First-principles data

hexagonal ZrP (space group P63/mmc), r2SCAN structure by DFT-PBEsol → mean Fermi velocity 5.06 ×10⁵ m/s